r2SCAN gives ScNi$_{4}$Pd [F$\bar{4}$3m, No. 216] a d ln M/d ln V of 1.55 and a hydrostatic bulk modulus of 178 GPa.
r2SCAN predicts that Sc$_{6}$Co$_{2}$Pt [Immm, No. 71] has a d ln M/d ln V of 4.38 and a hydrostatic bulk modulus of 88.6 GPa.
r2SCAN gives La$_{16}$Al$_{13}$ [P$\bar{6}$2m, No. 189] a d ln M/d ln V of 9.84 and a hydrostatic bulk modulus of 44.7 GPa.
r2SCAN gives MnCu$_{6}$Zn [C2/m, No. 12] a d ln M/d ln V of 0.36 and a hydrostatic bulk modulus of 143 GPa.